First-principles data

## Cd$_{2}$Hg$_{3}$Se$_{2}$Te$_{3}$ in Imm2, no. 44, -3% (001) biaxial strain
PBEsol results
d$_{max}$ from Se to its first coordination shell: 2.677 Å
out-of-plane strain normal to (001): 4.292 %

## Mg$_{2}$Zn$_{2}$SeTe$_{3}$ in Pmm2, no. 25
PBE results
d$_{max}$ from Se to its first coordination shell: 2.595 Å

## Pb$_{2}$SiSe$_{4}$ in P2$_{1}$/c, no. 14, uniaxial [001] strain of +1%
r2SCAN results
d$_{max}$ from Se to its first coordination shell: 2.290 Å
mean transverse strain ε$_{trans}$: -0.370 %

## ZrSnS$_{2}$Se$_{2}$ in P2/m, no. 10, +1.5% (100) biaxial strain
PBE+D3(BJ) results
d$_{max}$ from Se to its first coordination shell: 2.754 Å
out-of-plane strain normal to (100): -1.431 %

## CuInSSe in R3m, no. 160, uniaxial [11-20] strain of +1%
PBE results
remark: doubtful
d$_{max}$ from Se to its first coordination shell: 2.669 Å

## Mg$_{2}$Cd$_{2}$SeTe$_{3}$ in Cm, no. 8, uniaxial [001] strain of +0.8%
r2SCAN results
d$_{max}$ from Se to its first coordination shell: 2.707 Å
mean transverse strain ε$_{trans}$: -0.263 %

## bismuth selenide Bi$_{2}$Se$_{3}$ in Pnma, no. 62
PBE+D3(BJ) results
d$_{max}$ from Se to its first coordination shell: 3.113 Å

## PbCd2SeTe2 in Imm2, at 6 GPa
r2SCAN results
d$_{max}$ from Se to its first coordination shell: 2.837 Å
volume strain ε$_{V}$: -11.59 %